1. amorphous phase of InGaZnO₄ (270 K/ps quench), O atom (neighbours Zn at 1.99 Å (which has 4 O), In at 2.13 Å (5 O), In at 2.29 Å (5 O), In at 2.37 Å (6 O)), melt-quench model no. 3, without defects, 1 eV smearing, energy calibration from the experimental ZnO peak position: r2SCAN with half a core hole (remark: not checked against measurements; a learned potential made the glass) peak cross-section of the O K-edge absorption (1st of 4 peaks) 0.91 Mb, peak cross-section of the O K-edge absorption (2nd of 4 peaks) 1.01 Mb, peak cross-section of the O K-edge absorption (3rd of 4 peaks) 1.24 Mb, peak cross-section of the O K-edge absorption (4th of 4 peaks) 0.38 Mb